Simulation summary

strontium calcium platinum silicide (Sr₂CaPt₇Si₂) [R3̄m] / r²SCAN / formation energy -1.00 eV/atom
Ca3Cu3Ga8 [Immm] / r²SCAN / formation energy -0.42 eV/atom